DFT results

DFT-HSE06 run on CeIrGe3 in I4mm, (100) surface, 4.4 Å film (remark: doubtful: it includes the strain energy of another functional's geometry) finished: surface energy per unit area = 1.2 J m-2
HISS+SOC run on SrV2O6 (010) surface in C2/m, #12, film thickness 3.6 Å (remark: doubtful: it includes the strain energy of another functional's geometry) finished: surface energy per unit area = 0.5 J m-2
SevenNet-l3i5 (machine-learned potential) run on Hf2TaIr in P4/mmm, (110) surface, 6.9 Å film finished: surface energy per unit area = 1.4 J m-2
DFT-HSE06 run on KRhSe2 (11-20) surface in R-3m, #166, film thickness 5.8 Å (remark: doubtful: it includes the strain energy of another functional's geometry) finished: surface energy per unit area = 0.7 J m-2
DFT-PBEsol run on Ca3La2 (11-20) surface in R-3m, #166, film thickness 5.6 Å finished: surface energy per unit area = 0.7 J m-2
DFT-r2SCAN run on Ti3Fe2Al in P4/mmm, (101) surface, 5.6 Å film finished: surface energy per unit area = 2.5 J m-2
SG4 run on MoCu4 (110) surface in I4/mmm, #139, film thickness 7.2 Å (remark: doubtful: it includes the strain energy of another functional's geometry) finished: surface energy per unit area = 2.2 J m-2
HSEsol run on CaLa4Y in P4/mmm, (101) surface, 10.7 Å film (remark: doubtful: it includes the strain energy of another functional's geometry) finished: surface energy per unit area = 0.8 J m-2
DFT-PBEsol run on NdIr2Ge2 in P4/nmm, (100) surface, 4.2 Å film finished: surface energy per unit area = 1.0 J m-2
SOGGA run on PbMn2Cl6 (11-20) surface in P-31m, #162, film thickness 9.7 Å (remark: doubtful: it includes the strain energy of another functional's geometry) finished: surface energy per unit area = 0.2 J m-2
DFT-PBEsol run on TaCoNiAl (110) surface in F-43m, #216, film thickness 6.3 Å finished: surface energy per unit area = 2.2 J m-2
DFT-PBEsol run on CoPt8 (100) surface in I4/mmm, #139, film thickness 12.4 Å finished: surface energy per unit area = 2.4 J m-2
DFT-PBEsol run on Sc2RuPd (110) surface in P4/mmm, #123, film thickness 4.6 Å finished: surface energy per unit area = 1.7 J m-2
DFT-HSE06 run on TiPt2Al (110) surface in P4/mmm, #123, film thickness 6.0 Å (remark: doubtful: it includes the strain energy of another functional's geometry) finished: surface energy per unit area = 1.8 J m-2
DFT (LDA) run on LaAgAl4Ge2 in R-3m, (10-10) surface, 3.7 Å film (remark: doubtful: it includes the strain energy of another functional's geometry) finished: surface energy per unit area = 1.3 J m-2
MACE-MPA-0 (machine-learned potential) run on LuNiAl2 (001) surface in Cmcm, #63, film thickness 6.8 Å finished: surface energy per unit area = 1.7 J m-2
DFT-PBEsol run on RuCoNi2 in P-6m2, (11-20) surface, 5.1 Å film finished: surface energy per unit area = 2.9 J m-2
PET-OMat-S (machine-learned potential) run on V3Se4 (110) surface in C2/m, #12, film thickness 16.0 Å (remark: not the ground state) finished: surface energy per unit area = 0.7 J m-2
DFT-r2SCAN run on GeSiO4 in P21/c, (001) surface, 9.4 Å film finished: surface energy per unit area = 1.9 J m-2
DFT-HSE06 run on YNiAu in P21/c, (001) surface, 13.7 Å film (remark: doubtful: it includes the strain energy of another functional's geometry) finished: surface energy per unit area = 1.4 J m-2
DFT-r2SCAN run on TiNbAu (001) surface in P4/nmm, #129, film thickness 9.2 Å finished: surface energy per unit area = 1.5 J m-2
DFT-PBEsol run on TiNb3C2P2 (11-20) surface in P3m1, #156, film thickness 4.9 Å finished: surface energy per unit area = 2.7 J m-2
DFT-PBEsol run on Ti2NiAl3 (10-10) surface in P63/mmc, #194, film thickness 8.8 Å finished: surface energy per unit area = 1.9 J m-2
BEEF-vdW run on MnCu2Ga in Fm-3m, (110) surface, 8.3 Å film (remark: doubtful: it includes the strain energy of another functional's geometry) finished: surface energy per unit area = 1.2 J m-2
r2SCAN+D3(BJ)-ATM run on KAsF6 (11-20) surface in R-3m, #166, film thickness 7.5 Å finished: surface energy per unit area = 0.2 J m-2
r2SCAN+SOC run on Nb8V2Mo in C2/m, (100) surface, 15.1 Å film (remark: doubtful: it includes the strain energy of another functional's geometry) finished: surface energy per unit area = 2.7 J m-2
N12 run on Pt2Cu (001) surface in Pnma, #62, film thickness 16.2 Å (remark: doubtful: it includes the strain energy of another functional's geometry) finished: surface energy per unit area = 1.8 J m-2
EAM (force field) run on Fe5Pt4Pd in P4/mmm, (110) surface, 5.7 Å film finished: surface energy per unit area = 2.5 J m-2
DFT-r2SCAN run on Zr2NiSi2 (010) surface in C2/m, #12, film thickness 7.7 Å finished: surface energy per unit area = 2.4 J m-2
DFT-HSE06 run on HfAu2Zn (110) surface in Fm-3m, #225, film thickness 9.2 Å (remark: doubtful: it includes the strain energy of another functional's geometry) finished: surface energy per unit area = 1.4 J m-2
DFT-HSE06 run on CaMg6Zn6 (10-11) surface in P6/mmm, #191, film thickness 4.2 Å (remark: doubtful: it includes the strain energy of another functional's geometry) finished: surface energy per unit area = 0.8 J m-2
HISS run on YbPb (110) surface in P4/mmm, #123, film thickness 12.5 Å (remark: doubtful: it includes the strain energy of another functional's geometry) finished: surface energy per unit area = 0.5 J m-2